At the RPBE level, SiC (F-43m) (under a constant hydrostatic tension of 2 GPa, in tension along [100], other stresses relaxed, stress and strain counted from the hydrostatic state) shows a true stress in tension at 30% strain of 81.5 GPa, a true stress in tension at 32.5% strain of 82.7 GPa, a true stress in tension at 35% strain of 82.2 GPa and a true stress in tension at 37.5% strain of 80.5 GPa.

At the r2SCAN level, NbAl3 (I4/mmm) (D022 structure, under a constant hydrostatic tension of 2 GPa, in tension along [100], other stresses relaxed, stress and strain counted from the hydrostatic state) (remark: past the first instability in r2SCAN) shows a true stress in tension at 15% strain of 23.7 GPa, a true stress in tension at 15.7% strain of 23.8 GPa, a true stress in tension at 16.2% strain of 23.7 GPa, a true stress in tension at 16.9% strain of 23.1 GPa and a true stress in tension at 17.5% strain of 21.0 GPa.

According to RPBE, BN (P63mc) (wurtzite structure, in tension along [0001], other stresses relaxed) has a true stress in tension at 1% strain of 9.31 GPa, a true stress in tension at 2.5% strain of 21.9 GPa, a true stress in tension at 5% strain of 38.7 GPa, a true stress in tension at 7.5% strain of 49.4 GPa, a true stress in tension at 8.8% strain of 50.8 GPa and a true stress in tension at 10% strain of 50.5 GPa.

According to RPBE, ZrN (Fm-3m) (under a constant hydrostatic tension of 2 GPa, in tension along [100], other stresses relaxed, stress and strain counted from the hydrostatic state) has a true stress in tension at 1% strain of 4.01 GPa, a true stress in tension at 2.5% strain of 9.29 GPa, a true stress in tension at 5% strain of 16.3 GPa and a true stress in tension at 7.5% strain of 21.1 GPa.

According to PBEsol, an ordered alloy with Sn substituting for 1 of 16 W atoms in W (Im-3m) (neutral W15Sn cell of symmetry Pm-3m, in tension along [100], other stresses relaxed) has a true stress in tension at 1% strain of 3.42 GPa, a true stress in tension at 2.5% strain of 8.14 GPa, a true stress in tension at 5% strain of 14.6 GPa, a true stress in tension at 7.5% strain of 19.3 GPa, a true stress in tension at 10% strain of 21.7 GPa and a true stress in tension at 12.5% strain of 22.6 GPa.

At the r2SCAN level, RuSi (Pm-3m) (under a constant hydrostatic pressure of 8 GPa, in tension along [111], other stresses relaxed, stress and strain counted from the hydrostatic state) shows a true stress in tension at 1% strain of 2.48 GPa, a true stress in tension at 2.5% strain of 6.19 GPa, a true stress in tension at 5% strain of 11.8 GPa and a true stress in tension at 7.5% strain of 16.3 GPa.

At the PBEsol level, Al3Sc (Pm-3m) (L12 structure, under a constant hydrostatic pressure of 4 GPa, in tension along [111], other stresses relaxed, stress and strain counted from the hydrostatic state) (remark: past the first instability in r2SCAN) shows a true stress in tension at 32.5% strain of 20.6 GPa, a true stress in tension at 35% strain of 20.3 GPa and a true stress in tension at 37.5% strain of 20.0 GPa.